Computed values

[MS2] V4ZnAlC2 (space group P-6m2, hexagonal) (remark: doubtful: it includes the strain energy of another functional's geometry): formation energy from the elements = -0.43 eV per atom
[r2SCAN+D3(BJ)-ATM+SOC] HfMo2VC4 (space group I4/mmm, tetragonal), in the HfNb2VC4 lattice: density of states N(E) averaged over approximately EF ± 0.2 eV = 0.560 states/eV per atom
[r2SCAN+rVV10] CuNi2Co3 (space group P4/mmm): density of states N(E) averaged over approximately EF ± 0.2 eV = 0.573 states/eV per atom, DOS spin polarization near EF = -56.52 %, largest local spin magnetic moment μ_spin = 1.988 Bohr magnetons
[PET-OMat-S (machine-learned potential)] Lu4PAsBi2 (space group P2/m, monoclinic) (remark: without LO-TO splitting): highest-frequency Γ mode without LO–TO splitting = 250 cm^-1
[DFT (PBEsol)] SrCa3S4 (space group P4/mmm, tetragonal): formation energy from the elements = -2.20 eV per atom
[AM05] Nb2Co3Cu (space group R-3m, rhombohedral): density of states N(E) averaged over approximately EF ± 0.2 eV = 1.360 states/eV per atom
[DFT (PBEsol)] Cs2CaH2F2 (space group I4/mmm, tetragonal): static dielectric constant ε0 = 8.5
[r2SCAN+D3(BJ)] SiH3Br (space group Cmc2_1, orthorhombic), 4 GPa (remark: without LO-TO splitting): highest-frequency Γ mode without LO–TO splitting = 2370 cm^-1
[HISS] Pb2Ge3 (space group R-3m, rhombohedral): computed electronic band gap = 0.00 eV
[rVV10] Sr2TeI2 (space group P-3m1, trigonal), (0001) in-plane biaxial strain of +2%, no out-of-plane cell relaxation: elastic strain energy = 4.889 meV atom⁻¹, ⟨σ∥⟩ (tension positive) = 0.889 GPa
[SevenNet-0 (machine-learned potential)] Nb3Cu2 (space group I4/mmm, tetragonal) (remark: doubtful: it relaxed to a cell whose proportions differ from the given one's by over 8%; without LO-TO splitting): highest-frequency Γ mode without LO–TO splitting = 187 cm^-1
[hybrid DFT (HSE06)] Sc2O (space group P63mc): density of states N(E) averaged over approximately EF ± 0.2 eV = 0.673 states/eV per atom